## MnCoPt4Al2 (space group R-3m)
PET-OMat-S (machine-learned potential) results
volume: 14.5 Å3/atom

## tetragonal InGa2P3 (indium gallium phosphide) (space group I-4m2, #119), -2.4% strain applied along the [100] axis
rVV10 results
reciprocal of the direction-averaged inverse hole effective mass: 0.177 m_e

## C15b Laves phase Cu4MgSn, 4 GPa
revTPSS results
remark: doubtful
mean density of states in a window of roughly ±0.2 eV centred on EF: 0.148 states/eV per atom

## trigonal MgHg2PbS4 (magnesium mercury lead sulfide) (space group P3m1, #156)
GLLB-SC results
effective mass of electrons: 0.20 m_e